rev-vdW-DF2//r2SCAN+rVV10 run on hydroxylated cubic bixbyite In2O3(111) with 3.4 bridging OH groups per nm², reaction O-H* + O-In(OH)2* → (O)2In(OH)* + H2O (condensation; following O-H* + InMe3 → O-InMe2* + CH4 and then O-InMe2* + H2O → O-InMe(OH)* + CH4 and then O-InMe(OH)* + H2O → O-In(OH)2* + CH4; the grafted In is bonded to one O and one OH of the surface), slab model with a 1.78 nm² lateral cell (remark: not checked against measurements) finished: reaction energy including product desorption, at the best site found = 1.22 eV
HSE06-D3(BJ)//r2SCAN+rVV10 run on β-Si3N4(0001) with 6.0 NH2 and 6.0 NH per nm², reaction N-H* + Mg(EtCp)2 → N-Mg(EtCp)* + EtCpH (first ligand exchange), 1.50 nm² cell (remark: not checked against measurements) finished: energy of the separated products relative to the separated reactants = -0.10 eV, overall reaction energy at the most favourable site found (isolated reactants → isolated products) = -0.56 eV, reaction energy from isolated reactants to adsorbed products (before desorption) = -0.07 eV
r2SCAN+rVV10//rev-vdW-DF2 run on step CH3OH* → CH3* + OH* on the (110) surface of molybdenum precovered with 2.3 (EtCp) per nm², slab area 1.75 × 10⁻¹⁴ cm² per cell (remark: not checked against measurements) finished: reaction energy relative to isolated adsorbed species, without coadsorbate interactions = -2.25 eV
r2SCAN+rVV10//rev-vdW-DF2 run on the reaction Ir(cyclo[CCH2CH2CHCHCH2CH2CH])(EtCp)* → Ir(EtCp)* + cyclo[CCH2CH2CHCHCH2CH2CH]* on Ir(100) (remark: this method puts whole depositions too far uphill; an adsorbate's ring lies on the surface, and has nearly left its metal) finished: reaction energy relative to isolated adsorbed species, without coadsorbate interactions = -0.27 eV
RPBE//r2SCAN+rVV10 run on Si(100)-(2×1), with one F on each dimer atom, etch step F(g) → F (on the site's own Si), with the surface's Si-Si parted (the first reaction of F• near the Si-Si dimer bond of (*Si)2(*SiF)SiF; biaxially strained by -2%), 1.14 nm² cell (remark: not checked against measurements) finished: relative energy of the product (separated reactants = 0) = -3.36 eV
r2SCAN+rVV10 run on clean (110) face of AlSb, reaction Ga(CH3)3(g) → Ga(CH3)2* + CH3* (dissociative adsorption; Ga(CH3)2 goes to the Sb atom and CH3 to the Al atom) at two bonded surface atoms (bare Al and bare Sb), slab model with a 1.61 nm² lateral cell (remark: not checked against measurements) finished: product energy referenced to the separated reactants = -1.52 eV
HSE06-D3(BJ)//r2SCAN+rVV10 run on fluorinated α-Al2O3(0001), with 15.3 F per nm², ligand transfer F* + AlCl(CH3)2 → CH3* + AlFCl(CH3), which hands CH3 to a top Al atom (originally bonded to 3 O and 3 F; already with 1 CH3 in place of as many F), 1.37 nm² cell (remark: not checked against measurements; a surface atom is also pulled from its site; other bonds change too) finished: reaction energy from the separated reactants to the adsorbed products, before desorption = 0.40 eV
rev-vdW-DF2 run on the reaction Hf(cyclo[CCHCHCHCH])Cp(NH)Cl* → HfCp(NH)Cl* + cyclo[CCHCHCHCH]* on Hf/N-terminated HfN(100) (remark: this method puts whole depositions too far uphill) finished: reaction energy relative to isolated adsorbed species, without coadsorbate interactions = 0.30 eV
RPBE//rev-vdW-DF2 run on surface reaction cyclo[C(CH3)N(CH3)SiN(CH3)](ads) → SiN(C(CH3)(NCH3))(CH3)(ads) on Co(0001) (remark: not checked against measurements) finished: reaction energy relative to isolated adsorbed species, without coadsorbate interactions = -0.80 eV
r2SCAN+rVV10//rev-vdW-DF2 run on the reaction SiHBr3* → SiHBr2* + Br* on Si-terminated ZrSi2(021) (axes c < a < b) (remark: not checked against measurements) finished: reaction energy relative to isolated adsorbed species, without coadsorbate interactions = -1.90 eV
PBE0-D3(BJ) on r2SCAN+rVV10 geometries run on amorphous-phase As2Se3, reaction Se-Se + H2 → Se-H + H-Se of one molecule with one Se-Se bond, typical-bond average, N = 3 (remark: the same calculation in r2SCAN+rVV10 missed its lab check on reaction energies; a learned potential made the glass; many such bonds gave no path) finished: energy change on reaction, starting from the free gas and the gas-free glass (negative when favoured) = -0.05 eV
r2SCAN+rVV10//rev-vdW-DF2 run on reaction AlH2(iPr-amd)* → AlH2* + iPr-amd* on Al/Cu-terminated η2-CuAl(001) (axes b < c < a), iPr-amd: N,N'-diisopropylacetamidinate (remark: this method puts whole depositions too far uphill) finished: reaction energy relative to isolated adsorbed species, without coadsorbate interactions = 0.12 eV